First-principles data

When an O atom (of a hydroxyl; neighbours Zn at 2.05 Å (which has 4 O), In at 2.12 Å (5 O); H at 0.967 Å; 0.97 Å from the defect) at interstitial H (charge +1; as a hydroxyl; nearest metals In at 2.5 Å, Zn at 2.6 Å, Zn at 2.8 Å, Ga at 2.9 Å and Zn at 3.2 Å) in underdense amorphous InGaZnO<sub>4</sub> of density 5.53 g/cm³ is calculated with r2SCAN (remark: such values missed their lab check; a learned potential made the glass), the nuclear quadrupole coupling constant C_Q of ¹⁷O is -6.29 MHz and the quadrupolar asymmetry is 0.54.
When a C atom occupying an O lattice site (CO) in monoclinic zirconia [P2<sub>1</sub>/c] (charge +1, spin 1/2, on the O site with 3 Zr at a mean 2.09 Å, about C1 symmetry, nucleus: O with 3 Zr at 2.05 to 2.13 Å, 2.72 Å from the atom with the most spin) is calculated with HSE06 (remark: this charge is never the stable one), the p-orbital spin population in the atom's PAW sphere is 0.030 electrons.
We ran ωB97M-V//r2SCAN+rVV10 on the reaction Mo(C6H6)2 → Mo(C6H6)* + C6H6 on methylated amorphous SiO<sub>2</sub> with 2.8 Si-CH<sub>3</sub>/nm² and 1.4 OH/nm² (model of SiOCH) (simulation cell cross-section 1.45 nm²) (remark: r2SCAN+rVV10 missed its lab check on barriers; a lower path may exist; a structure isn't fully relaxed; from a constrained structure, not a true saddle; one patch of a glass that a learned potential made; the slab may have a lower form) and found that its saddle-point energy relative to the isolated reactants is 0.77 eV.
We ran r2SCAN on HSE06 geometries on a Ru atom occupying a Zn lattice site (RuZn) in wurtzite zinc oxide (charge +3, spin 1/2, about Cs symmetry, nucleus: Zn with 3 O at 1.89 to 1.96 Å, 3.12 Å from the atom with the most spin) (remark: the isotropic part lacks core polarization) and found that its isotropic hyperfine coupling constant of ⁶⁷Zn is 7.32 MHz and its ⁶⁷Zn anisotropic hyperfine constant b (A∥ = a + 2b) is 0.64 MHz.
When RuO<sub>4</sub> on 1 ML OH-capped 4H-SiC(0001) (one OH atop each top Si) (associative (non-dissociative) adsorption at 1.02 nm⁻²) is calculated with RPBE-D3//r2SCAN+rVV10 (remark: not checked against measurements; the gap nearly closes, so it's sensitive to the cell and method; an idealized termination), the binding energy to the surface (negative if bound) is -0.34 eV.
We ran HSE06 on interstitial oxygen in amorphous indium gallium zinc oxide (In:Ga:Zn = 5:1:6) (at a site where it rests at charge 0 as a peroxide ion, with O bonded to Zn at 1.97 Å, Zn at 1.99 Å, and O bonded to In at 2.15 Å, In at 2.24 Å, Fermi level at the conduction band minimum, against ½O2) (remark: a learned potential made the glass; not checked against measurements, and a related check on crystals missed; one site in one model) and found that its formation energy of the defect in the 0 charge state is 0.88 eV and its formation energy of the defect in the -2 charge state is 0.03 eV.
We ran r2SCAN on wurtzite GaN alloyed with In at 4.17% of the cation sites (stress-free, Ga<sub>46</sub>In<sub>2</sub>N<sub>48</sub> SQS supercell, one configuration) (remark: not checked against measurements) and found that its unit-cell parameter a is 3.199 Å and its unit-cell dimension along the c axis is 5.207 Å.
When the reaction [C4H9S]* + HfCp2Me2 → Me* + [C4H9S]Hf(C5H5)2Me (HfCp2Me2 = bis(cyclopentadienyl)dimethylhafnium) at a full inhibitor layer of butanethiol (bound by BuSH + OH* → C4H9S* + H2O; 3.3 per nm²) on amorphous HfO<sub>2</sub> with 6.7×10¹⁴ OH/cm² (cell footprint 1.19 nm², gas pressure set to 10 Pa) is calculated with transition-state theory on r2SCAN+rVV10 (remark: not checked against measurements; an unconfirmed saddle; one patch of a glass that a learned potential made; the separated products may be too high; with estimated vibrations), the log₁₀ of the net reaction rate per surface site (s⁻¹) at 150 °C, side reactions ignored is -10.3, the log₁₀ of the net reaction rate per surface site (s⁻¹) at 250 °C, side reactions ignored is -8.9 and the log₁₀ of the net reaction rate per surface site (s⁻¹) at 350 °C, side reactions ignored is -7.9.
When the gas-phase dissociative ionization e⁻ + MoCp2(OMe)2 → MoCp2(OMe)⁺ + OCH3 + 2 e⁻ is calculated with PBE0-D3(BJ)//ωB97X-D3(BJ) (remark: not checked against measurements), the thermochemical threshold at 0 K is 7.70 eV.
When a single Cu adatom at a close-packed step on the Ir(100) surface is calculated with PBEsol, the step-foot site energy referenced to the terrace is -0.264 eV.
We ran r2SCAN+rVV10 on the reaction MoCl5 → MoCl4* + Cl* (dissociative adsorption) on clean (110) surface of Mo (periodic surface cell, 1.12 nm²) (remark: not checked against measurements; other bonds change too) and found that its reaction energy from separated reactants to product is -7.75 eV.
When antipolar Pbca-Hf<sub>0.5</sub>Zr<sub>0.5</sub>O<sub>2</sub> with 6.25% of the host cations replaced by gadolinium and 1.56% of the oxygen sites left vacant to compensate (in-plane lattice fixed to the polar phase's (001) plane at +3% biaxial strain, most stable orientation of this phase, one Hf<sub>15</sub>Zr<sub>15</sub>Gd<sub>2</sub>O<sub>63</sub> special quasirandom structure) is calculated with HSE06 on r2SCAN+rVV10 geometries (remark: not checked against measurements), the ΔE vs. polar Pca21 film is -10.8 meV per formula unit.
We ran rev-vdW-DF2 on MeOH adsorbed on bare TiN(111), ending in Ti (coverage 1.08 per nm², intact) (remark: the same calculation in r2SCAN+rVV10 missed its lab check; at best metastable, as a reacted form is lower in r2SCAN+rVV10) and found that its binding energy to the surface (negative if bound) is -1.04 eV.
We ran LDA on SrSnO<sub>3</sub> crystallized in a perovskite lattice (Pnma phase, (001) film biaxially strained by +1%, pseudocubic setting with a ≤ b) (remark: the same calculation in r2SCAN+rVV10 missed its lab check; r2SCAN+rVV10 missed a lab check of how strain shifts anatase's soft mode) and found that its ω<sub>soft</sub> (E ∥ a) is 154 cm-1, its soft-mode frequency along the b axis is 154 cm-1, its soft-mode frequency along the c axis is 142 cm-1, its soft-mode share of the a-axis lattice permittivity is 0.13, its soft-mode share of the b-axis lattice permittivity is 0.13 and its soft-mode fraction of the ionic dielectric constant along c is 0.34.
We ran r2SCAN+rVV10 on SiCl<sub>4</sub> on the bare nickel (100) surface (associative (non-dissociative) adsorption at 1.04 nm⁻²) (remark: at best metastable, as a reacted form is lower in r2SCAN+rVV10) and found that its net Bader charge of the adsorbate is -0.05 e, its ΔΦ is -0.96 eV and its absolute value of the Hirshfeld magnetic moment on the adsorbate is 0.03 Bohr magnetons.
When CHCHCHCCH* → CHCHCCH* + CH* on the Si-terminated (10-11) surface of hexagonal MoSi<sub>2</sub> is calculated with harmonic transition-state theory on r2SCAN+rVV10//rev-vdW-DF2 (remark: the same calculation in rev-vdW-DF2 missed its lab check on barriers), the log10 of the rate constant of the forward reaction in s⁻¹ at 200 °C is -1.1, the log10 of the rate constant of the forward reaction in s⁻¹ at 300 °C is 1.4, the log10 of the rate constant of the forward reaction in s⁻¹ at 400 °C is 3.2 and the log10(k<sub>rev</sub>/s⁻¹) at 300 °C, per site at unit coverages is -2.4.
When calcium and silicon co-doped zinc blende AlN, 8.33 at.% Ca and 8.33 at.% Si on the cation sublattice (stress-free, Al<sub>40</sub>Ca<sub>4</sub>Si<sub>4</sub>N<sub>48</sub> SQS supercell, one configuration) is calculated with r2SCAN (remark: the same calculation in HSE06 missed its lab check), the calculated energy gap (counting any defect levels) is 2.77 eV.
When interstitial H in alpha-Al2O3 [R-3c] (with the pure elements as reservoirs) is calculated with r2SCAN with HSE06 band edges (remark: not checked against measurements), the E<sub>form</sub> (E<sub>F</sub> at midgap) is 1.77 eV and the q minimizing the formation energy E<sub>f</sub>(q) at E<sub>F</sub> = E<sub>g</sub>/2 above the VBM is 1 e.
When the reaction AlMe2(OiPr) → C5H12AlO* + H* (by C-H scission; AlMe2(OiPr) = isopropoxodimethylaluminium) on bare Ru(0001) (1.01 nm² cell) is calculated with RPBE//r2SCAN+rVV10 (remark: not checked against measurements), the ΔE<sub>r</sub> for forming the adsorbed products from the non-interacting reactants is -1.06 eV.
When the aqueous-phase ligand substitution [Hg(H<sub>2</sub>O)<sub>6</sub>]²⁺ + C<sub>3</sub>H<sub>3</sub>N<sub>2</sub>⁻ → [Hg(C<sub>3</sub>H<sub>4</sub>N<sub>2</sub>)(OH)(H<sub>2</sub>O)]⁺ + 4 H<sub>2</sub>O (ligand, in any protonation state: pyrazole) is calculated with LC-ωPBE-D3(BJ)/SMD//B3LYP-D4 with no outer waters (remark: the same calculation in ωB97M-V/SMD missed its lab check; the method's mean absolute error on like measurements is 8.8 log units), the common logarithm of the equilibrium binding constant at 25 °C is 33.0.
We ran PBEsol + transition-state theory with r2SCAN vibrations on Ru<sub>2</sub>Si [Pnma] (0.2 at.% Si-rich) (remark: the same calculation in r2SCAN missed its lab check on diffusion in compounds; a lower path may exist) and found that its Arrhenius activation energy of the b-axis net-transport diffusion coefficient (not the tracer one) of Si at 300 °C is 2.50 eV, its lg D of Si parallel to b at 100 °C, mass-transport diffusivity rather than tracer diffusivity, D in cm² s⁻¹ is -39.6, its lg D of Si parallel to b at 300 °C, mass-transport diffusivity rather than tracer diffusivity, D in cm² s⁻¹ is -27.8 and its lg D of Si parallel to b at 400 °C, mass-transport diffusivity rather than tracer diffusivity, D in cm² s⁻¹ is -24.5.
When Cl loss from SiCl<sub>3</sub>F* to give SiCl<sub>2</sub>F* and Cl* on Si-terminated C49-TiSi<sub>2</sub>(021) (a axis shortest, b axis longest) is calculated with harmonic transition-state theory on optB88-vdW//rev-vdW-DF2 (remark: the same calculation in rev-vdW-DF2 missed its lab check on barriers; the saddle is mainly another motion than the bond's breaking), the log10 of the rate constant of the forward reaction in s⁻¹ at 200 °C is 6.5, the log10 of the rate constant of the forward reaction in s⁻¹ at 300 °C is 7.5, the log10 of the rate constant of the forward reaction in s⁻¹ at 400 °C is 8.2, the log10(k<sub>rev</sub>/s⁻¹) at 300 °C, per site at unit coverages is -1.6 and the log10 of the probability of reaction per surface impingement from the gas at 300 °C is -5.1.
When the reaction SnCl4(g) → SnCl3* + Cl* (dissociative adsorption) at two neighbouring top atoms (bare Si and bare Si) on H-covered Si(111) surface, apart from the reacting sites (periodic surface cell, 1.15 nm²) is calculated with HSE06-D3(BJ)//r2SCAN+rVV10 (remark: not checked against measurements), the reaction energy from separated reactants to product is -3.63 eV.
We ran rev-vdW-DF2 with HSE06 band edges on Hf on Ge's site in rutile GeO2 [P42/mnm] (with the pure elements as reservoirs) (remark: not checked against measurements) and found that its E<sub>form</sub> (E<sub>F</sub> at midgap) is -4.11 eV and its q minimizing the formation energy E<sub>f</sub>(q) at E<sub>F</sub> = E<sub>g</sub>/2 above the VBM is 0.00 e.